Crystal & Theory & Remark & log10(k$_f$/s⁻¹) at 200 °C, per site at unit coverages & log10(k$_f$/s⁻¹) at 300 °C, per site at unit coverages & log10(k$_f$/s⁻¹) at 400 °C, per site at unit coverages & log10 of the reverse rate constant in s⁻¹ at 300 °C, per site at unit coverages \\
\hline
surface reaction CH$_3$C* + O* ⟶ CH$_2$C* + OH* on the Ru(0001) slab & harmonic transition-state theory on r2SCAN+rVV10//rev-vdW-DF2 & the same calculation in rev-vdW-DF2 missed its lab check on barriers & -4.3 & -1.4 & 0.6 & 4.4 \\